Computed values

At the GGA-PBEsol level, a (11-20)-oriented surface of palladium sulfide (PdS) (P6<sub>3</sub>/mmc, hexagonal) (9.0 Å film) shows an average nearest-neighbor distance of 2.416 Å, a film thickness (nucleus to nucleus) of 7.131 Å and a minimum atomic pair distance r<sub>min</sub> of 2.375 Å. According to GGA-PBEsol, a neutral zinc-on-gallium antisite defect (Zn<sub>Ga</sub>) in Sr-Ca-Zn-Ga compound SrCa<sub>2</sub>Zn<sub>2</sub>Ga<sub>2</sub> (R-3m, rhombohedral) (28-atom cell) has a DOS near E<sub>F</sub> (about ±0.4 eV) of 0.498 states/eV per atom. According to r²SCAN, CrRu5Si4 (P4/mmm) (remark: not the ground state) has a DOS near E<sub>F</sub> (about ±0.4 eV) of 0.334 states/eV per atom, a DOS spin polarization near E<sub>F</sub> of 51.51 % and a maximum local spin moment of 2.678 μ_B. According to r²SCAN, a (1 0 0)-oriented surface of sodium vanadium bromide (Na<sub>3</sub>VBr<sub>6</sub>) (C2, monoclinic) (6.7 Å film) (remark: doubtful: the cells may differ in a second way, such as a distortion that only some of them made, so their differences needn't come from the stated change) has a film thickness (nucleus to nucleus) of 7.514 Å. At the DFT-LDA level, silicon at the antimony position (Si<sub>Sb</sub>) in silver copper antimonide (AgCuSb) (P4/nmm, tetragonal) (1 in 8) shows a DOS near E<sub>F</sub> (about ±0.4 eV) of 0.320 states/eV per atom. According to DFT-LDA, indium bismuth antimonide (In<sub>2</sub>BiSb) (P-4m2, tetragonal) (remark: doubtful: it includes the strain energy of another functional's geometry) has a ΔE<sub>mix</sub> vs. F-43m InSb and F-43m InBi of 4.754 meV atom⁻¹. According to GGA-PBEsol, a (1 0 0)-oriented surface of iridium palladium silicide (Ir<sub>2</sub>PdSi<sub>2</sub>) (P4/mbm, tetragonal) (10.5 Å film) has an electron work function of 5.1 eV. According to DFT-LDA, a neutral neptunium monovacancy (V<sub>Np</sub>) in NpSbTe (P4/nmm, tetragonal) (24-atom cell) has a DOS near E<sub>F</sub> (about ±0.4 eV) of 2.190 states/eV per atom, a DOS spin polarization near E<sub>F</sub> of 86.67 % and a maximum local spin moment of 3.479 μ_B.